PBEsol run on tetragonal Fe2B in I4/mcm finished: formation energy per atom = -0.37 eV atom⁻¹; vs experiment: formation enthalpy -71 kJ/mol
PBE run on tetragonal TaSbO5 in I4mm (remark: doubtful: it includes the strain energy of another functional's geometry) finished: formation energy per atom = -1.87 eV atom⁻¹